rhombohedral CsKSe in R-3m, rhombohedral was studied in DFT-PBEsol, where its static k value equals 7.
In experiments on unstrained HfO3Sr (Pnma), the static permittivity is 31 (ceramic, at 1 MHz). tetragonal HfO3Sr (biaxially strained by +3% in the (100) plane) was studied in DFT-r2SCAN, where its static k value equals 47.
When O2Sn (P42/mnm) is measured, the static permittivity is 9 (ceramic). Within DFT-r2SCAN, orthorhombic O2Sn in Ibam, orthorhombic is found to have a static k value of 9.
orthorhombic Ca4N2Se in Cmcm, orthorhombic was studied in DFT-PBEsol (remark: doubtful), where its static k value equals 25.
tetragonal AlGaTe5 in I-4, tetragonal was studied in DFT-PBEsol, where its static k value equals 23.
tetragonal HgNa2Se2 in I4/mmm, tetragonal was studied in DFT-r2SCAN, where its static k value equals 7.
Ag2GaBSSe3 in P1 (-1% biaxial strain in the (001) plane) was studied in DFT-PBEsol (remark: doubtful), where its static k value equals 12.
Within DFT (LDA), rhombohedral C4CuGaN3P in R3m, rhombohedral is found to have a static k value of 4.
Within DFT-PBEsol, SrAc2S2H4 in I4/mmm is found to have a static k value of 14.
Within DFT-r2SCAN, monoclinic BeCd3Te4 in Cm, monoclinic is found to have a static k value of 11.
orthorhombic Mg2N3P in Cmc21, orthorhombic (-1% uniaxial strain parallel to [001]) was studied in r2SCAN+D3(BJ), where its static k value equals 9.
Within DFT-PBEsol, monoclinic CClO2Pb in C2/m, monoclinic (biaxially strained by +2% in the (010) plane) (remark: doubtful: two programs disagree under PBEsol) is found to have a static k value of 29.
Mg2CdHgZnS5 in Cm was studied in DFT-PBEsol, where its static k value equals 10.
monoclinic ordered Cd0.5Zn0.5Sn0.5Ge0.5O2 in Pm, monoclinic (under +1.5% shear between [010] and [001]) was studied in DFT-r2SCAN, where its static k value equals 17.
Within DFT-r2SCAN, cubic H6IrK2Na in Fm-3m, cubic is found to have a static k value of 8.
orthorhombic AsCaMgPSr in Cmc21, orthorhombic was studied in DFT-r2SCAN, where its static k value equals 14.